double perovskite strontium yttrium tantalate(001) surface
functional: band alignment (HSE06, as a correction to r2SCAN)
remark: from the mean of two faces 1.4 eV apart; about 1.6 eV less on a face of like energy
barrier for electrons from GaN by HSE06: 2.76 eV

calcium ferrite-type magnesium aluminate(001) surface, against: GaN
functional: band alignment (HSE06, as a correction to r2SCAN)
barrier for electrons from GaN by HSE06: 1.95 eV
barrier for holes from GaN by HSE06: 2.04 eV
limiting barrier from GaN by HSE06 at the most stable face: 1.95 eV

double perovskite tricalcium tungstate(001) surface
functional: band alignment (HSE06, as a correction to r2SCAN)
remark: from the mean of two faces 0.9 eV apart; about 1.6 eV more on a face of like energy
barrier for electrons from GaN by HSE06: 1.43 eV

AlGaLuGdO6(-112) surface [P-1], against: GaN
functional: band alignment (HSE06, as a correction to r2SCAN)
remark: about 0.3 eV more on a face of like energy
barrier for electrons from GaN by HSE06: 1.92 eV